{"formula": "Li3NiIn2O6", "sg": "C2/m", "xc": "r2SCAN+U shifted to the HSE06 gap", "refractive index at 589 nm (at 42° from c)": 2.19, "refractive index at 589 nm (along b)": 2.25, "refractive index at 589 nm (at 24° from a)": 2.33}
{"formula": "AgGaGe₂Se₆", "sg": "#9", "xc": "r2SCAN+rVV10 shifted to the HSE06 gap", "refractive index at 589 nm (at 47° from a)": 2.83, "refractive index at 589 nm (at 31° from c)": 2.90, "refractive index at 589 nm (along b)": 2.91}
{"formula": "NiPtO3", "sg": "R-3", "xc": "r2SCAN+U shifted to the HSE06 gap", "refractive index at 589 nm (across c)": 2.68, "refractive index at 589 nm (along c)": 2.63}
{"formula": "RaMnCl5", "sg": "Cc", "xc": "r2SCAN+U+rVV10 shifted to the HSE06 gap", "refractive index at 589 nm (at 7° from c)": 1.86, "refractive index at 589 nm (nearly perpendicular to the bc plane)": 2.18, "refractive index at 589 nm (along b)": 2.21}